Task: estimate the ωB97M-V//r²SCAN+rVV10 result for Me3Al on the unpassivated Cu2O(111) surface (adsorbed without dissociation, 0.81/nm²) (remark: not checked against measurements; at best metastable, as a reacted form is lower in r2SCAN+rVV10).
Answer: ΔE_ads relative to ½ Al2(CH3)6(g) -2.14 eV

Task: estimate the RPBE-D3//r²SCAN+rVV10 result for AlCl3 on Ge(111) whose top Ge atoms each carry one H (adsorbed without dissociation, 0.80/nm²) (remark: not checked against measurements).
Answer: E_ads (vs. ½ Al2Cl6) -0.16 eV

Task: estimate the HSE06-D3(BJ) on r²SCAN+rVV10 geometries result for one H2 molecule on free-standing pristine monolayer 1T-PtSe2 (remark: r2SCAN+rVV10 missed its lab check on the few such cases measured).
Answer: physisorption energy E_phys (negative if exothermic) -0.066 eV

Task: estimate the HSE06-D3(BJ) on r²SCAN+rVV10 geometries result for one H2 molecule on free-standing monolayer 1H-MoS2 with one Mo vacancy (remark: r2SCAN+rVV10 missed its lab check on the few such cases measured; the molecule can also react with the sheet).
Answer: physisorption energy E_phys (negative if exothermic) -0.072 eV

Task: estimate the r²SCAN+rVV10 result for AlMe3 adsorbed on bare tetragonal SrTiO3(001), TiO2-ended (adsorbed without dissociation, 0.83/nm²) (remark: not checked against measurements; the real surface's reconstruction is left out; at best metastable, as a reacted form is lower in r2SCAN+rVV10).
Answer: ΔE_ads relative to ½ Al2(CH3)6(g) -1.90 eV

Q: What does r²SCAN+rVV10 give for AlCl3 adsorbed on fluorinated rutile TiO2(110) with 5.2 terminal and 5.2 bridging F per nm² (adsorbed without dissociation, 0.87/nm²) (remark: not checked against measurements; the gap nearly closes, so it's sensitive to the cell and method; depends on the slab's thickness; the surface is metastable, as it has a lower form)?
A: The E_ads (vs. ½ Al2Cl6) is -0.41 eV.

Q: What does r²SCAN+rVV10 give for AlMe3 adsorbed on amorphous Ta2O5 with 4.7 OH per nm² (adsorbed without dissociation, 0.79/nm²) (remark: not checked against measurements; one small patch, and a learned potential made the glass; the surface is metastable, as it has a lower form)?
A: The ΔE_ads relative to ½ Al2(CH3)6(g) is -1.23 eV.

Q: What does RPBE-D3(0) on r²SCAN+rVV10 geometries give for one Ne atom on free-standing pristine monolayer 1H-WSe2 (remark: r2SCAN+rVV10 missed its lab check on the few such cases measured)?
A: The physisorption energy E_phys (negative if exothermic) is -0.060 eV and the E_ads at the in-pore minimum (free-gas reference, negative if exothermic) is 7.73 eV.

Task: estimate the rev-vdW-DF2 result for BH3 on clean W(110) (adsorbed without dissociation, 0.88/nm²) (remark: the same calculation in r2SCAN+rVV10 missed its lab check).
Answer: E_ads (vs. ½ B2H6) -2.14 eV

Q: What does rev-vdW-DF2//r²SCAN+rVV10 give for AlMe2Cl adsorbed on GaAs(100)-(2×2), ending in As-S pairs (coverage 0.78 per nm², intact) (remark: not checked against measurements)?
A: The binding energy relative to ½ (Me2AlCl)2 in the gas phase (negative = more stable than the free molecule) is -0.52 eV.

Task: estimate the HSE06-D3(BJ) on r²SCAN+rVV10 geometries result for a single CH4 molecule on a free-standing h-BN monolayer with a pore formed by removing one six-membered ring and passivating each of the 6 edge atoms with one H (remark: r2SCAN+rVV10 missed its lab check on the few such cases measured).
Answer: adsorption energy (in its physisorption well on the way out, negative if bound) -0.130 eV and adsorption energy (in its physisorption well on the way in, negative if bound) -0.125 eV

Q: What does rev-vdW-DF2 give for AlMe3 adsorbed on bare β-Mo2N(001) (coverage 0.69 per nm², intact) (remark: the same calculation in r2SCAN+rVV10 missed its lab check; the surface is metastable, as it has a lower form)?
A: The ΔE_ads relative to ½ Al2(CH3)6(g) is -1.85 eV.

Task: estimate the HSE06-D3//r²SCAN+rVV10 result for TMA on Si(111) whose top Si atoms each carry one F (adsorbed without dissociation, 0.87/nm²) (remark: not checked against measurements; an idealized termination).
Answer: ΔE_ads relative to ½ Al2(CH3)6(g) 0.09 eV

Q: What does HSE06-D3(BJ) on r²SCAN+rVV10 geometries give for a single Cl2 molecule on a suspended graphene membrane with a nanopore left by one missing six-membered ring and 6 nitrogen atoms replacing the rim carbons (remark: r2SCAN+rVV10 missed its lab check on the few such cases measured)?
A: The physisorption energy E_phys (negative if exothermic) is -0.350 eV and the E_ads at the in-pore minimum (free-gas reference, negative if exothermic) is 0.303 eV.

Q: What does r²SCAN+rVV10 on rescaled rev-vdW-DF2 geometries give for the atomic F adsorbate on the Mo(110) slab (1.8 F atoms per nm², energetically preferred site) (remark: the same calculation in rev-vdW-DF2 missed its lab check on pure metals)?
A: The adsorption energy (F taken from gaseous HF minus ½ H2, negative if exothermic) is -1.54 eV.

Task: estimate the rev-vdW-DF2 result for AlCl3 on clean Ti(0001) (adsorbed without dissociation, 0.84/nm²) (remark: the same calculation in r2SCAN+rVV10 missed its lab check; the program warned about an electronic state; may include a change of the slab's magnetic state; at best metastable, as a reacted form is lower in r2SCAN+rVV10).
Answer: E_ads (vs. ½ Al2Cl6) -2.94 eV

Q: What does r²SCAN+rVV10 give for AlCl3 adsorbed on hydroxylated monoclinic ZrO2(-111), with 4.5 bridging OH per nm² (coverage 0.75 per nm², intact) (remark: not checked against measurements; a bond of the surface opens)?
A: The E_ads (vs. ½ Al2Cl6) is -3.00 eV.

Q: What does HSE06-D3(BJ)//r²SCAN+rVV10 give for the reaction As2(g) → As2* (adsorption of a growth species) on clean (110)-oriented InP surface (cell cross-section 1.47 nm² parallel to the surface) (remark: not checked against measurements)?
A: The adsorption energy (negative values indicate binding) is -1.58 eV.

Task: estimate the r²SCAN+rVV10 result for the reaction GaCH3(g) → GaCH3* (adsorption of a growth species) on clean Si(001)-2×1, with its top layer of Ge (calculated in a cell of 2.36 square nanometers) (remark: not checked against measurements).
Answer: adsorption energy (negative if bound) -2.30 eV

Task: estimate the RPBE on rescaled rev-vdW-DF2 geometries result for atomic F on the Si-terminated tetragonal WSi2(112) surface (1.2 F atoms per nm², energetically preferred site) (remark: the same calculation in rev-vdW-DF2 missed its lab check on pure metals).
Answer: adsorption energy (F taken from gaseous HF minus ½ H2, negative if exothermic) -1.65 eV

Task: estimate the rev-vdW-DF2 result for Al(CH3)2Cl/Cu(100) (clean surface) (adsorbed without dissociation, 0.99/nm²) (remark: the same calculation in r2SCAN+rVV10 missed its lab check).
Answer: binding energy relative to ½ (Me2AlCl)2 in the gas phase (negative = more stable than the free molecule) -0.51 eV

Q: What does r²SCAN+rVV10 give for AlCl3 adsorbed on fluorinated MgO(111), with 13.1 bridging F per nm² (adsorbed without dissociation, 1.09/nm²) (remark: not checked against measurements)?
A: The E_ads (vs. ½ Al2Cl6) is 0.10 eV.

Q: What does r²SCAN+rVV10 give for AlCl3 on the (101) surface of α-cristobalite SiO2 carrying 4.9 F atoms per nm² (adsorbed without dissociation, 0.61/nm²) (remark: not checked against measurements)?
A: The E_ads (vs. ½ Al2Cl6) is -0.01 eV.

Q: What does rev-vdW-DF2 on r²SCAN+rVV10 geometries give for one Ne atom on free-standing monolayer 1H-MoS2 with one Mo vacancy (remark: r2SCAN+rVV10 missed its lab check on the few such cases measured)?
A: The physisorption energy E_phys (negative if exothermic) is -0.035 eV and the E_ads at the in-pore minimum (free-gas reference, negative if exothermic) is 1.78 eV.